Simulation summary

F8GePb (space group C2/m, No. 12) / PBE0 / calculated direct gap Eg,dir 5.003 eV
WMoS2Te2 (space group P3m1) / DFT-HSE06 / calculated direct gap Eg,dir 1.574 eV
PbSnF4 (lead tin fluoride) (space group C2221, No. 20) / DFT (LDA) / calculated direct gap Eg,dir 3.074 eV [expt.: PbSnF4 (fluorite, Fm-3m): band gap 3.5 eV (quenched to room temperature)]
B3Ba3F3Mg2O9Zn (space group R3, No. 146) / HSE06@PBE / calculated direct gap Eg,dir 5.811 eV